Calculated properties

At the HSE06 level, tetragonal K3OCl (P4/mbm) shows a theoretical band gap of 2.35 eV.
According to AK13, monoclinic Sc2InN3 (P2_1/m) has a theoretical band gap of 1.85 eV.
According to MS2, Na2BaS2 (P-3m1) has a theoretical band gap of 3.47 eV.
According to rMGGAC, tetragonal Ca4ZnSe5 (I-4m2) has a theoretical band gap of 3.09 eV.
At the PBEsol level, triclinic In3Au6BiSb2 (P1) shows a theoretical band gap of 0.00 eV.
According to PBEsol+U+SOC, tetragonal LuIrSi3 (I4mm) has a theoretical band gap of 0.00 eV.
At the HISS level, rhombohedral Sr2Au3Si (R-3m) shows a theoretical band gap of 0.00 eV.
According to BEEF-vdW, Au3Si (Cmmm) (remark: doubtful: it relaxed to a cell whose proportions differ from the given one's by over 8%) has a theoretical band gap of 0.00 eV.